AsBaGaRh2(100) surface (I4mm), 4.2 Å thick film; GGA-PBEsol; density of states N(E) averaged over approximately EF ± 0.2 eV: 0.649 states/eV per atom
CuGa2LaPt4(11-20) surface (R-3m), 8.5 Å thick film; rev-vdW-DF2; density of states N(E) averaged over approximately EF ± 0.2 eV: 0.535 states/eV per atom
Fe2O3 (R-3c), (10-11) surface, 5.8 Å film; r²SCAN; density of states N(E) averaged over approximately EF ± 0.2 eV: 0.361 states/eV per atom; electron spin polarization in an energy window around EF: 24.42 %; maximum spin magnetic moment on a single atom: 3.195 μB
Au6Ba2PdSi (R-3m); r²SCAN; density of states N(E) averaged over approximately EF ± 0.2 eV: 0.387 states/eV per atom
Cu2Hf2Pd(100) surface (P4/mbm), 10.2 Å thick film; GGA-PBEsol; density of states N(E) averaged over approximately EF ± 0.2 eV: 0.792 states/eV per atom
AlIn2(010) surface (Fddd), 9.7 Å thick film; vdW-DF (remark: doubtful); density of states N(E) averaged over approximately EF ± 0.2 eV: 0.410 states/eV per atom
CuTa5 (C2/m); HSE12s; density of states N(E) averaged over approximately EF ± 0.2 eV: 0.707 states/eV per atom
Zr5RuCo4 (P4/mmm), (110) surface, 4.5 Å film; PBEsol+SOC; density of states N(E) averaged over approximately EF ± 0.2 eV: 0.951 states/eV per atom; maximum spin magnetic moment on a single atom: 0.009 μB
FePPd(100) surface (P4/nmm), 10.8 Å thick film; r²SCAN+rVV10; density of states N(E) averaged over approximately EF ± 0.2 eV: 0.542 states/eV per atom; electron spin polarization in an energy window around EF: -40.59 %; maximum spin magnetic moment on a single atom: 2.477 μB
Ni3Sc2Y(110) surface (P4/mmm), 6.8 Å thick film; optPBE-vdW (remark: doubtful); density of states N(E) averaged over approximately EF ± 0.2 eV: 0.776 states/eV per atom
AlNbTiW(110) surface (P4mm), 11.5 Å thick film; rev-vdW-DF2; density of states N(E) averaged over approximately EF ± 0.2 eV: 0.768 states/eV per atom
CoHf5Ru4 (P4/mmm); r²SCAN; density of states N(E) averaged over approximately EF ± 0.2 eV: 0.370 states/eV per atom
Ge6NiY2(010) surface (Amm2), 4.0 Å thick film; GGA-PBEsol; density of states N(E) averaged over approximately EF ± 0.2 eV: 0.536 states/eV per atom
GaRu2V2(010) surface (Cmcm), 10.6 Å thick film; GGA-PBEsol; density of states N(E) averaged over approximately EF ± 0.2 eV: 1.032 states/eV per atom
NiSe2 (P-3m1); TASK; density of states N(E) averaged over approximately EF ± 0.2 eV: 0.418 states/eV per atom; average electron speed at the Fermi level: 5.077 10⁵ m/s
Ni5Si(10-10) surface (P-62m), 11.0 Å thick film; GGA-PBEsol; density of states N(E) averaged over approximately EF ± 0.2 eV: 1.655 states/eV per atom